DFT results

compound	symmetry	case	method	remark	result	measured
GeC	P2/m	sheet, 3 layers	HISS	-	calculated lowest direct bandgap 1.628 eV	-
monoclinic ordered Li2Si0.5Ge0.5S3	No. 8	-	N12	-	E_f -0.9 eV/atom	-
CoPt2Ni	I4/mmm	(100) surface, 5.7 Å film	PET-OMat-S (machine-learned potential)	-	surface energy γ 2.2 J m⁻²	-
CoNi3Cu2	P3m1	(11-20) surface, 3.7 Å film	HISS	-	total magnetic moment per atom 0.8 μ_B/atom	-
tetragonal AgIn5La	No. 123	neutral vacant In site (Va(In)) (11-fold site), 28-atom cell, from the pure elements	HSE06 hybrid DFT	doubtful: it includes the strain energy of another functional's geometry	defect formation enthalpy ΔH_f 0.8 eV	-
tetragonal Fe3Ni3PdPt	No. 99	Co substitutional on Pd (Co(Pd)), 1 in 4	HISS	doubtful: the run may have ended in a false, metastable or unconverged electronic or spin state	DOS near E_F (about ±0.4 eV) 0.230 states/eV per atom; spin polarisation of the electronic states near the Fermi level -35.93 %; net spin magnetization integrated over the cell 53 Bohr magnetons; maximum local spin moment 3.393 Bohr magnetons	-
cotunnite HfO2	Pnma	Re substituting for Hf, 1 in 8	TASK	-	net spin magnetization integrated over the cell 3 Bohr magnetons; maximum local spin moment 2.702 Bohr magnetons	-
CuAu-I-type MnPt	-	-	DFT (PBEsol)	-	maximum local spin moment 3.494 Bohr magnetons	ordered moment = 4.3 μB (for Mn, atomically ordered)
MgSc2Co	P4/mmm	-	WC	doubtful	Fermi-surface average of v_F 3.482 10⁵ m/s	-
BaAu2InSn	I-4m2	(100) surface, 4.6 Å film	r2SCAN meta-GGA	-	surface energy γ 0.7 J m⁻²	-
orthorhombic Ge4IrLa2Ni3	No. 35	As substitutional on Ge (As(Ge)) (next to 2 Ir and 2 Ni), 1 in 12	DFT (PBEsol)	-	substitution energy E_sub -0.2 eV	-
orthorhombic Pd3Rb2S4(010)	No. 70	5.4 Å film	HSE06 hybrid DFT	-	EA 3.2 eV	-